| Crystal | System | Method | Remark | Solution energy (taking up rock-salt MgO and H2O and giving off β-Ga2O3) [eV per Mg] | Magnitude of the change on doping in the vacuum-level step [eV] |
|---|---|---|---|---|---|
| freestanding Ga₂O₃ membrane with (100) faces and 6 cation layers, taken from the β polymorph (C2/m) | indexed on a 12.2 × 3.0 × 5.8 Å cell, 2×1 cell, bare, doped with 1 Mg for Ga and 1 interstitial H per 35 Å² cell, dopants in the middle layers | LDA on r2SCAN+rVV10 geometries | not checked against measurements | -0.183 | 0.18 |